Simulation summary

crystal, space group, system, functional, d_max from Ga to its first coordination shell [Å], average Poisson strain [%]
monoclinic ordered Ga1.5Al0.5O3, "Cm, #8", +1.5% strain applied along the [001] axis, PBEsol, 2.100, -0.501